First-principles data

LAK on r2SCAN geometries run on amorphous Ga-Zn mixed oxide with a molar Ga-to-Zn ratio of 5:1, Ga atom (neighbours O at 1.82, 1.87, 1.94 and 1.97 Å; nearest metal Ga at 2.84 Å; 1.64 Å from the defect) at an O vacancy with one H 2.3 Å away (charge 0; as H on metal; the missing O was bonded to 3 Ga; the metals nearest to the vacant site are Ga at 1.6 Å, Ga at 1.7 Å, Ga at 1.9 Å, Zn at 3.2 Å and Ga at 3.3 Å) (remark: not checked against measurements; a learned potential made the glass; the isotropic part lacks core polarization; this form is never the stable one in HSE06) finished: isotropic ⁶⁹Ga hyperfine coupling = 651 MHz, principal ⁶⁹Ga hyperfine value (smallest in size) = 619 MHz, principal ⁶⁹Ga hyperfine value (middle in size) = 620 MHz, principal ⁶⁹Ga hyperfine value (largest in size) = 714 MHz